Computed values

Formula, Symmetry, expt., Method, Result
orthorhombic Sr₃Ge₄, "Cmcm, #63", -, DFT-r2SCAN, volumetric mass density 4.57 g cm⁻³; formation energy with respect to competing phases 63 meV per atom; cohesive energy per atom 3.58 eV per atom; DOS at the Fermi level 0.13 per eV per atom
trigonal SnHf₂B₃, "P3̄m1, #164", -, DFT-r2SCAN, volumetric mass density 10.74 g cm⁻³; formation energy with respect to competing phases 61 meV per atom; cohesive energy per atom 6.57 eV per atom; DOS at the Fermi level 0.15 per eV per atom
orthorhombic PtNi₂Si₆, "Immm, #71", -, DFT (LDA), volumetric mass density 6.45 g cm⁻³; formation energy with respect to competing phases 13 meV per atom; DOS at the Fermi level 0.29 per eV per atom
HfB2O5, C2/c, -, DFT-r2SCAN, volumetric mass density 5.59 g cm⁻³; formation energy with respect to competing phases 25 meV per atom; cohesive energy per atom 7.13 eV per atom
triclinic PtKCsTe₂Se, "P1̄, #2", -, r2SCAN+rVV10, volumetric mass density 5.39 g cm⁻³; cohesive energy per atom 3.45 eV per atom
TlBiS2, R-3m, -, r2SCAN+rVV10, volumetric mass density 7.40 g cm⁻³; formation energy with respect to competing phases -22 meV per atom; cohesive energy per atom 3.25 eV per atom
cubic PbRaO₃, "Pm3̄m, #221", -, r2SCAN+rVV10, volumetric mass density 9.92 g cm⁻³; cohesive energy per atom 4.59 eV per atom; DOS at the Fermi level 0.108 per eV per atom
wurtzite-stannite Cu2CdGeS4, Pmn21, "density = 4.6 g/cm³ (orthorhombic, from X-ray cell)", DFT-r2SCAN, volumetric mass density 4.62 g cm⁻³; formation energy with respect to competing phases -4 meV per atom; cohesive energy per atom 3.59 eV per atom
monoclinic ZrScGe₂, "P2/c, #13", -, r2SCAN+rVV10, volumetric mass density 6.23 g cm⁻³; formation energy with respect to competing phases 5 meV per atom; cohesive energy per atom 5.49 eV per atom; DOS at the Fermi level 0.30 per eV per atom
tetragonal Ag₂SiAs₂, "I4̄2d, #122", -, r2SCAN+rVV10, volumetric mass density 6.44 g cm⁻³; formation energy with respect to competing phases 63 meV per atom; cohesive energy per atom 3.46 eV per atom
cubic Pd₄Na₃Ge₄, "I4̄3m, #217", -, DFT-r2SCAN, volumetric mass density 5.85 g cm⁻³; formation energy with respect to competing phases 20 meV per atom; cohesive energy per atom 3.60 eV per atom; DOS at the Fermi level 0.31 per eV per atom
rhombohedral Cu₂TeBr, "R3m, #160", -, rev-vdW-DF2, volumetric mass density 5.74 g cm⁻³; formation energy with respect to competing phases 49 meV per atom; DOS at the Fermi level 0.49 per eV per atom
monoclinic Ga₂Zn₂S₅, "C2, #5", -, DFT-r2SCAN, volumetric mass density 3.81 g cm⁻³; formation energy with respect to competing phases 19 meV per atom; cohesive energy per atom 3.47 eV per atom
Zr3Tl2N2, P-3m1, -, DFT-r2SCAN, volumetric mass density 9.67 g cm⁻³; cohesive energy per atom 5.51 eV per atom; DOS at the Fermi level 0.516 per eV per atom
cubic antiperovskite Mg₃SbN, -, -, r2SCAN+rVV10, volumetric mass density 4.27 g cm⁻³; formation energy with respect to competing phases -55 meV per atom; cohesive energy per atom 3.39 eV per atom
monoclinic AlY₃O₆, "P2₁/c, #14", -, DFT-r2SCAN, volumetric mass density 5.36 g cm⁻³; formation energy with respect to competing phases 109 meV per atom; cohesive energy per atom 6.95 eV per atom
orthorhombic TaAgO₃, "Pnma, #62", TaAgO3 (perovskite type): density = 9.244 g/cm³ (X-ray cell volume), DFT-PBEsol, volumetric mass density 9.36 g cm⁻³; formation energy with respect to competing phases 27 meV per atom
hexagonal Mg₅Si₃, "P6₃/m, #176", -, DFT-PBEsol, volumetric mass density 2.23 g cm⁻³; formation energy with respect to competing phases 37 meV per atom; DOS at the Fermi level 0.18 per eV per atom
Sr2GeAs2TeO12, C2/m, -, DFT-HSE06, volumetric mass density 5.11 g cm⁻³; formation energy with respect to competing phases 19 meV per atom
tetragonal Ni₅Ca₄SrB₅N₅, "P4/n, #85", -, r2SCAN+rVV10, volumetric mass density 4.66 g cm⁻³; formation energy with respect to competing phases 12 meV per atom; cohesive energy per atom 5.52 eV per atom; DOS at the Fermi level 0.12 per eV per atom
orthorhombic TiTl₂O₃, "Pnma, #62", -, DFT-r2SCAN, volumetric mass density 7.22 g cm⁻³; formation energy with respect to competing phases -49 meV per atom; cohesive energy per atom 4.97 eV per atom
Cu2MgGeSe4, I-4, -, r2SCAN+rVV10, volumetric mass density 5.02 g cm⁻³; formation energy with respect to competing phases 31 meV per atom; cohesive energy per atom 3.68 eV per atom
orthorhombic CuRbCsAs, "Pmn2₁, #31", -, DFT-r2SCAN, volumetric mass density 4.10 g cm⁻³; formation energy with respect to competing phases 64 meV per atom; cohesive energy per atom 2.41 eV per atom
monoclinic Rh₃Ga₅Bi₄O₁₈, "P2, #3", -, DFT-r2SCAN, volumetric mass density 7.42 g cm⁻³; formation energy with respect to competing phases 8 meV per atom; cohesive energy per atom 4.56 eV per atom